First-principles data

| formula | space group | theory | density of states at the Fermi energy [per eV per atom] |
|---|---|---|---|
| ScZrGe | P4/nmm | DFT-r2SCAN | 0.58 |
| Sc<sub>11</sub>Ir<sub>4</sub>Al<sub>9</sub> | Cmmm | DFT-r2SCAN | 0.44 |
| SrMnGe<sub>2</sub> | P2<sub>1</sub>/m | DFT-r2SCAN | 0.33 |
| FeRuSb<sub>6</sub> | C2/m | r2SCAN+rVV10 | 0.18 |